DFT results

r²SCAN gives Ti5Rh4Al (space group No. 123) an E_form of -0.70 eV/atom.
r²SCAN+rVV10 predicts that Ru2CoAl2 (space group No. 139) has a DOS within ~0.2 eV of E_F of 0.347 states/eV per atom, a degree of spin polarisation around E_F of -2.06 % and a max. atomic spin moment m_s of 2.274 μ_B.
r²SCAN+D3(BJ) predicts that P2SSe2 (space group No. 12) (at 0.5 GPa) has a V/N of 21.5 A^3/atom.
r²SCAN predicts that V6Cr5Ga (space group Immm) has a V/N of 12.4 A^3/atom.
r²SCAN gives Sc4CoCu3 (space group No. 25) a DOS within ~0.2 eV of E_F of 0.696 states/eV per atom.
PET-MAD-S 1.6 (machine-learned potential) predicts that RbTlP (space group No. 12) has a shear modulus (VRH average) of 15.43 GPa, a Young's modulus (Voigt–Reuss–Hill average) of 38.43 GPa, a ν_VRH of 0.245, a longitudinal wave velocity of the polycrystalline aggregate of 2.803 km s⁻¹, an isotropic aggregate V_S of 1.628 km s⁻¹ and a θ_D^el of 172.1 K.
SevenNet-l3i5 (machine-learned potential) predicts that Pb5S3SeTe (space group No. 160) has a lowest optical phonon frequency at Γ (imaginary shown as negative) of 13.76 cm^-1.
r²SCAN predicts that Au3Ag (space group No. 139) has a mass density of 16.61 g/cm^3, an average nearest-neighbor distance ⟨d_NN⟩ of 2.907 Å, a unit-cell parameter a of 4.111 Å, a c of 8.266 Å and an average Ag-site bond length (12 nearest neighbors) of 2.912 Å.
PET-OMat-S (machine-learned potential) gives SrV2Al9 (space group No. 191) an E_form of -0.12 eV/atom.
rVV10 gives TaW3S4Se4 (space group No. 44) a K_0 of 54 GPa.
PBEsol+DMFT gives Ni9AuPb2 (space group No. 123) a maximum dynamically screened moment of a d shell in the paramagnetic state of 0.367 μ_B, a largest instantaneous d-electron local moment of 1.030 μ_B and a quasiparticle mass enhancement of 2.009.
HSE06 predicts that Au6InSb (space group No. 25) (remark: doubtful: the k-mesh, or the interpolation on it, may be too coarse) has a DOS within ~0.2 eV of E_F of 0.256 states/eV per atom.
PET-OMat-S (machine-learned potential) gives FeIr3 (space group No. 221) (-0.8% uniaxial strain along [001]) a V/N of 13.9 A^3/atom.
PBEsol predicts that Fe7Pb7F34 (space group C2/m) (remark: not the ground state) has a max. atomic spin moment m_s of 3.951 μ_B.
MACE-MPA-0 (machine-learned potential) gives V3PtN (space group No. 221) (remark: without LO-TO splitting) a highest Γ-point phonon frequency of 498 cm^-1.
Stillinger-Weber (force field) predicts that ordered Cd0.25Hg0.75S (space group No. 215) (+3% biaxial strain in the (110) plane) has a V/N of 25.9 A^3/atom.